Formula & Symmetry & System & Theory & Remark & Average DOS within approximately ±0.4 eV of the Fermi level [states/eV per atom] \\
\hline
ScZrN2 & P4/mmm & - & vdW-DF-cx & doubtful & 0.235 \\
Ni$_2$Si$_2$Ti & I4/mmm & neutral Ni vacancy (V$_\text{Ni}$), simulation box of 25 atoms & DFT (LDA) & - & 0.643 \\
CoP$_2$Ru & P2$_1$/m & neutral P antisite on the Co site (P$_\text{Co}$), simulation box of 32 atoms & DFT-PBEsol & - & 0.428 \\
Ca3LaPt8 & P3m1 & - & r2SCAN+SOC & - & 0.555 \\
Cu2GeSe3 & P31m & neutral Se vacancy (next to 2 Cu and 2 Ge), 36-atom cell & r2SCAN+SOC & - & 0.334 \\
PtPd9Au2 & P4/mmm & - & DFT-HSE06 & - & 0.980 \\
AsSb$_2$SeTe & C2/m & - & DFT (LDA) & - & 0.210 \\
Zr2Ti4NbN7 & R-3m & Sn substituting for Ti (site 2 of 2), 25% Sn & DFT-r2SCAN & - & 0.293 \\